First-principles data

With HSE06, we obtain for ZrNbWO6(AsO4) (P4_2) (carriers: holes) (remark: or more) a hole mass in HSE06, in the heaviest direction of 50 mₑ.
With HSE06, we obtain for copper cadmium oxide (CuCdO2) (P4/mmm) (carriers: holes) (remark: or more, without spin-orbit coupling) a hole mass in HSE06, in the heaviest direction of 50 mₑ.
With HSE06, we obtain for Ge5S18 (P2) (carriers: holes) (remark: or more) a hole mass in HSE06, in the heaviest direction of 50 mₑ.
Calculations on Zr4TeS11 (Pm) (carriers: holes) with HSE06 (remark: or more) yield a hole mass in HSE06, in the heaviest direction of 50 mₑ.
Calculations on AlSiP (P3m1) with HSE06 (remark: or more) yield a hole mass in HSE06, in the heaviest direction of 50 mₑ.